Task: estimate the r²SCAN result for NaO₈ScW₂ (I4̄).
Answer: computed minimum vertical band gap 3.785 eV

Q: What does AK13 give for BeCdSn2As4 (I-4)?
A: The hole effective mass (harmonic mean over directions) is 0.165 m_0.

Q: What does PBEsol give for Y2TeSe (P4mm) (on the lattice of In2TeSe)?
A: The phonon-limited basal-plane resistivity at 300 K is 56.85 uOhm cm, the c-axis electron-phonon resistivity at 300 K is 106.2 uOhm cm, the electron-phonon coupling strength λ is 0.923 and the electron MFP at 300 K is 2.653 nm.

As measured, MoO4Sr (I41/a) has a refractive index of 1.91 (at 589 nm).
Task: estimate the r²SCAN result for tetragonal MoO₄Sr.
Answer: average electronic part of the relative permittivity 3.458, isotropically averaged refractive index n(λ → ∞) 1.860 and birefringence n_∥ − n_⊥ relative to the optic axis 0.002

Task: estimate the HSE06 result for Al₄As₂NP (P4̄m2).
Answer: computed bandgap energy 1.46 eV

In the lab, BaO (rock salt, Fm-3m) shows a density of 6.001 g/cm³ (296 K, X-ray density).
Q: What does r²SCAN give for NiAs-type BaO?
A: The unit-cell edge length a is 3.786 Å, the lattice constant c is 6.615 Å, the ρ_calc is 6.202 g/cm³, the avg. NN distance r_NN is 2.741 Å and the mean Ba–neighbor distance (6 nearest neighbors) is 2.741 Å.

Q: What does r2SCAN+SOC give for ScZn₂Zr (P4/mmm)?
A: The formation enthalpy is -0.36 eV/atom.

Q: What does MACE-MPA-0 (machine-learned potential) give for PbTa₂ (I4/mmm) (ε_biax = -3.6% in the (110) plane, all other strains zero) (remark: without LO-TO splitting)?
A: The top zone-centre optical mode is 196 cm⁻¹.